When NbTa₂K₃O₉ [#123] ([100], [001] shear strain component = +2.25%) is calculated with SevenNet-l3i5 (machine-learned potential), the lowest optical phonon at the zone centre (negative if imaginary) is -169.5 cm⁻¹.